## methylated a-SiO2 representing SiOCH, with surface densities of 2.8 nm⁻² for Si-CH3 and 1.4 nm⁻² for OH, tetrakis(dimethylamido)hafnium adsorbed on a full inhibitor layer of (dimethylamino)trimethylsilane (bound by SiMe3(NMe2) + H* → SiC3H9* + C2H7N; 0.7 per nm²), 1.45 nm² supercell, gas pressure 10 Pa
transition-state theory on rev-vdW-DF2//r2SCAN+rVV10 results
remark: not checked against measurements; one patch of a glass that a learned potential made; the slab may have a lower form; with estimated vibrations
log10 θeq of the intact molecule at 250 °C, neglecting reactions: -8.7